Computed values

Within r2SCANh, CrF₄InRb (Cm) is found to have a net magnetic moment μ of 0.00 μB per atom.
Within DFT (PBE), C₂Cs₂NiO₆ (C2/m) is found to have a net magnetic moment μ of 0.00 μB per atom.
Sc2BC2 (I4/mmm) was studied in DFT (PBE), where its net magnetic moment μ equals 0.00 μB per atom.
Within r2SCAN+rVV10, Ag₂Ba₃Sb₄Zn₂ (P3̄m1) is found to have a net magnetic moment μ of 0.00 μB per atom.
CrF₆LiV (P4₂nm) was studied in r2SCAN+U, where its net magnetic moment μ equals 0.67 μB per atom.
NaCdBi (P-62m) was studied in r2SCAN meta-GGA, where its net magnetic moment μ equals 0.00 μB per atom.
KLiPtSe3 (C2/m) was studied in DFT (PBE), where its net magnetic moment μ equals 0.00 μB per atom.
As₃Mn₂RbZn₂ (P4̄m2) was studied in r2SCAN+rVV10, where its net magnetic moment μ equals 0.00 μB per atom.